crystal; symmetry; system; method; result
Cs₂Ba₂O₃ (cesium barium oxide); P2₁/c; -; diffusion Monte Carlo on cohesion (with LDA's fixed nodes, against r²SCAN+rVV10); correction by diffusion Monte Carlo to the cohesive energy -0.24 eV per atom
Bi4Mn3ScO12; C2; -; HSE06; "calculated least direct gap 2.71 eV; density 8.02 g/cm³"
ZrNi₃P₂ (zirconium nickel phosphide); C2/m; -; r2SCAN; "shear modulus 86 GPa; Young's modulus 225 GPa"
Pb2HfTiO6; I4mm; (100) surface; r2SCAN; surface energy 1.0 J/m²
Cu₅V₂O₁₀ (copper vanadium oxide); P1̄; -; r²SCAN+U; formation energy -1.4 eV per atom
Sr-Ni-Zn compound Sr₃Ni₄Zn₄; I4̄3m; -; LDA; repulsion by spin fluctuations μₛ 0.21
CuAlTeSe(010) surface; Cc; -; r²SCAN+rVV10; ionization potential 5.4 eV
Mg₆Ge₂Si; Immm; -; r2SCAN; bulk modulus 57 GPa